With r²SCAN+rVV10, we obtain for In1 K1 S10 Sn4 (C2/m) (orbitals: In K S Sn) a theoretical Eg (freestanding monolayer) of 1.88 eV.
Calculations on the (310) surface plane of Ge1 Mn4 (I4/m) with r2SCAN meta-GGA yield a WF of 4.09 eV.